Q: What does vdW-DF-cx give for IrPtAg2Cu6 (Pm)?
A: The density of states within about 0.4 eV of the Fermi level is 0.436 states/eV per atom.

Task: estimate the hybrid DFT (HSE06) result for C14 VBe2 (P63/mmc).
Answer: density of states within about 0.4 eV of the Fermi level 0.447 states/eV per atom

Task: estimate the DFT (PBEsol) result for β-niobium hemicarbide.
Answer: density of states within about 0.4 eV of the Fermi level 0.497 states/eV per atom and highest zone-centre vibration of the computed cell 663.7 cm⁻¹

Q: What does HSE03 give for Sn2ScY (Pm)?
A: The density of states within about 0.4 eV of the Fermi level is 0.494 states/eV per atom.